PdNiIn4 in Fmmm, Zn substituting for In, 1 in 16 by PBEsol => average DOS within approximately ±0.4 eV of the Fermi level 0.447 states/eV per atom
Cu₂ZnSiS₃Se in Ama2 by TPSSh => computed Eg 1.79 eV
PtTe2 in P-3m1, Ta substituting for Pt, 1 in 9 by PET-MAD-S 1.6 (machine-learned potential) (remark: doubtful: it relaxed to a cell whose proportions differ from the given one's by over 8%) => ΔE_sub 0.91 eV
NbMo₃S₄Se₄ in Pmm2, Br on the S site (next to 3 Mo), sublattice concentration 1/16 by rVV10 => ΔE_sub 0.52 eV
Y₆AlTe₂ in P6̄2m, (101̄0) face, slab thickness = 7.1 Å by PBEsol => electron work function 3.10 eV
Ta₄N₅ in I4/m, (100) face, slab thickness = 13.6 Å by r²SCAN+SOC => average DOS within approximately ±0.2 eV of the Fermi level 0.272 states/eV per atom
ZnS in Cm, Se substituting for Zn (site 2 of 5), 1 in 15 by PBEsol+D3(BJ) (remark: doubtful: it includes the strain energy of another functional's geometry) => ΔE_sub 3.45 eV
KLuO₂ in R3̄m, (112̄0) face, slab thickness = 8.4 Å by r²SCAN+D3(BJ)-ATM => surface formation energy 1.47 J m-2
ordered Hg₀.₆Zn₀.₄Te in R3m, (112̄0) face, slab thickness = 6.7 Å by HISS => computed lowest direct band-gap energy E_dir 2.008 eV
TiRuCoAl in F4̄3m, (110) face, slab thickness = 10.4 Å by r²SCAN+rVV10 => average DOS within approximately ±0.2 eV of the Fermi level 0.507 states/eV per atom
Fe2Co in P-6m2, (11-20) surface, 3.6 Å film by HSEsol (remark: doubtful: the cells may differ in a second way, such as a distortion that only some of them made, so their differences needn't come from the stated change) => electron work function 3.61 eV
Ca₂Pt₃AlSi₄ in C222, Ni on the Pt site (4-fold site), sublattice concentration 1/9 by PET-OMat-S (machine-learned potential) => ΔE_sub 1.03 eV
Zr₂NiIr₃ in R3̄m by mBEEF => computed Eg 0.00 eV
W2Mo3S2Se8 in Cm, sheet, 2 layers by r²SCAN+D3(BJ)-ATM => harmonic average of the effective mass of holes over crystal directions 1.308 m_e
rocksalt lead monotelluride in Fm3̄m, Rh on the Pb site, sublattice concentration 1/16 by PBEsol (remark: doubtful) => M_tot per cell 0.248 Bohr magnetons, largest local magnetic moment (spin contribution) 0.081 Bohr magnetons
Ti₂TaSi₂ in P4/mbm by PET-MAD-S 1.6 (machine-learned potential) (remark: without LO-TO splitting) => highest phonon wavenumber at q = 0 (without LO–TO splitting) 440 cm⁻¹